Computed values

non-crystalline SiC hydrogenated to 42 at.% H (cell formula Si40C44H60), reaction Si-C + CH3OH → Si-OCH3 + H-C of one molecule with one Si-C bond, single reactive Si–C bond (1.91 Å, chosen for low TS energy), attacked Si coordinated to 1 H and 3 C, leaving C coordinated to 1 H and 3 Si, making 101°, 103° and 131° with the bond
functional: r2SCAN on r2SCAN+rVV10 geometries
remark: not checked against measurements; the glass is a bond-switching model
energy of the molecule beside the bond before it reacts (relative to the free gas and the empty glass): 0.66 eV

amorphous As2Se3, reaction As-Se + H2 → As-H + H-Se of one molecule with one As-Se bond, at one 2.42 Å bond picked as typical, with the attacked As bonded to 3 Se, and the leaving Se to 2 As at an angle of 91° to the bond
functional: rev-vdW-DF2 on r2SCAN+rVV10 geometries
remark: not checked against measurements; a learned potential made the glass
energy of the molecule beside the bond before it reacts (relative to the free gas and the empty glass): 0.09 eV

silicon-rich hydrogenated amorphous silicon nitride (SiN:H) with 13% H (modelled as Si52N56H16), reaction Si-Si + HCl → Si-Cl + H-Si of one molecule with one Si-Si bond, at one 2.43 Å bond picked for a low transition state, with the attacked Si bonded to 3 N and 1 Si, and the leaving Si to 1 H, 2 N and 1 Si at angles of 106°, 110° and 117° to the bond
functional: rev-vdW-DF2 on r2SCAN+rVV10 geometries
remark: not checked against measurements; the glass is a bond-switching model
energy of the molecule beside the bond before it reacts (relative to the free gas and the empty glass): -0.43 eV

amorphous SiOₓ with x = 1.75 (modelled as Si40O70), reaction Si-Si + NH3 → Si-NH2 + H-Si of one molecule with one Si-Si bond, at one 2.35 Å bond picked as typical, with the attacked Si bonded to 3 O and 1 Si, and the leaving Si to 3 O and 1 Si at angles of 102°, 103° and 132° to the bond
functional: r2SCAN+rVV10
remark: not checked against measurements; the glass is a bond-switching model
energy of the molecule beside the bond before it reacts (relative to the free gas and the empty glass): -0.58 eV